Ti5Ge [C2/m], Ta substituting for Ti (site 1 of 3), 1 in 30
functional: HSE06
substitutional energy: 0.42 eV

orthorhombic BaSi2 [Pnma], Fe substituting for Si (site 1 of 3), 1 in 32
functional: r²SCAN
substitutional energy: 2.68 eV

Ni2SiO4 [Fd-3m], Pt substituting for Ni, 1 in 8
functional: HSE06
substitutional energy: 4.99 eV

monoclinic LaYNi2Ge4 [C2], substitutional arsenic on the germanium site (site 1 of 4), 1 out of 16
functional: HSE06
substitutional energy: -0.27 eV

cubic ScCoCuSn [F-43m], substitutional iron on the copper site, 1 out of 8
functional: GGA-PBEsol
substitutional energy: -0.10 eV

RuAl2 [I4/mmm], Ag substituting for Ru, 1 in 16
functional: rev-vdW-DF2
remark: doubtful: it includes the strain energy of another functional's geometry
substitutional energy: 2.41 eV

trigonal V5W4 [P-3m1], substitutional molybdenum on the tungsten site (next to 8 V), 1 out of 16
functional: r2SCAN+SOC
remark: doubtful: it includes the strain energy of another functional's geometry
substitutional energy: -0.11 eV

tetragonal SiS2, substitutional indium on the silicon site, 1 out of 16
functional: mBEEF
remark: doubtful: it includes the strain energy of another functional's geometry
substitutional energy: 2.15 eV

trigonal Y9In3N2 [P-3m1], substitutional iron on the indium site (site 2 of 2), 1 out of 6
functional: r²SCAN
substitutional energy: 2.47 eV

triclinic ordered GaSe0.375S0.625 [P1], substitutional arsenic on the selenium site (site 1 of 3), 1 out of 6
functional: r2SCAN+rVV10
remark: doubtful
substitutional energy: 1.91 eV

triclinic Ag2VAsO6 [P-1], substitutional niobium on the vanadium site, 1 out of 4
functional: r2SCAN+D3(BJ)
remark: doubtful: it includes the strain energy of another functional's geometry
substitutional energy: -1.04 eV

cubic Fe7InN2 [Fm-3m], substitutional silicon on the indium site, 1 out of 4
functional: r²SCAN
substitutional energy: -0.34 eV